Computed values

When a Cl atom (bonded to Hf of the surface) of reacted NbCl5 (split into Cl4Nb (on Hf and O) and Cl (on Hf)) on bare m-HfO$_{2}$($\bar{1}$11) surface (at a coverage of 0.76/nm²) is calculated with PBEsol ΔSCF on r2SCAN+rVV10 geometries (remark: its lab check passed, but had no case like this; other products may be lower), the BE(Cl 2p3/2) relative to E$_{vac}$ of the surface prior to adsorption (single-line experimental calibration) is 202.74 eV.